First-principles data

## intermediate in the aqueous cleavage of the Si-N bond of Si(OH)3-NHSiH3 (a cluster model of silicon nitride) by HF, 4 further explicit waters, etchant at 1 mol/L, associative path; at this point: adduct
B3LYP-D4/C-PCM results
Si-N distance (bond to the leaving group): 1.990 Å
Si-F distance (new bond): 1.701 Å
angle between the new bond and the bond to the leaving group: 176 degrees